Computed values

With rVV10, we obtain for the (110) surface of Br$_{2}$I$_{4}$Rb$_{2}$Tc in C2/m (12.3 Å slab) a work function φ of 5.32 eV.

Calculations on Br$_{4}$Li$_{2}$Mn in Amm2 with HSE06 yield a net spin magnetisation per cell of 20 Bohr magnetons and a largest local spin magnetic moment μ$_{spin}$ of 4.662 Bohr magnetons.

With MVS, we obtain for C at the P position (CP) (5-fold site) in orthorhombic P$_{2}$W (4.17% C-doped) a near-Fermi-level density of states (DOS, window half-width ≈ 0.4 eV) of 0.182 states/eV per atom.

Calculations on a neutral Sb antisite on the Ga site (SbGa) in AsBGaSb in Pmm2 (32-atom host supercell) with PBEsol yield a near-Fermi-level density of states (DOS, window half-width ≈ 0.4 eV) of 0.195 states/eV per atom.

With HSE12s, we obtain for the (100) surface of F$_{5}$K$_{2}$NaOTi in I4mm (8.8 Å slab) a calculated E$_{g}$^dir of 6.288 eV.

Calculations on a (001)-oriented film of CaO$_{3}$Ru (around 8 Å in thickness) with r²SCAN (remark: doubtful) yield a work function φ of 4.21 eV.

With r²SCAN, we obtain for Al substituting for Si in Pt3Si in Pnma (1 in 8) a near-Fermi-level density of states (DOS, window half-width ≈ 0.4 eV) of 0.301 states/eV per atom.

With PBEsol, we obtain for Cu at the Zn position (CuZn) in AuCsTe$_{2}$Zn in C2/m (on 1 of 6 sublattice sites) a substitution energy of 1.15 eV.

With PBEsol+D3(BJ), we obtain for the (11$\bar{2}$0) surface of AlAs$_{3}$GaIn in P3m1 (8.2 Å slab) an EA of 3.90 eV.

With r2SCAN+D3(BJ)-ATM, we obtain for Ta at the Hf position (TaHf) in AlHfPd$_{6}$ in P4/mmm (on 1 of 4 sublattice sites) a near-Fermi-level density of states (DOS, window half-width ≈ 0.4 eV) of 0.367 states/eV per atom.

With HISS, we obtain for the (11-20) surface of CsCdTlCl6 in P312 (13.6 Å film) a calculated bandgap energy of 4.00 eV.

Calculations on the (110) surface of CoFePt$_{2}$ in Pmmm (8.7 Å slab) with PBEsol yield a surface formation energy of 2.04 J m-2.